Computed values

Ba₄ZrSn₃P₄Cl₄, two-dimensional crystal by DFT-PBE (remark: doubtful) => workfunction 3.5 eV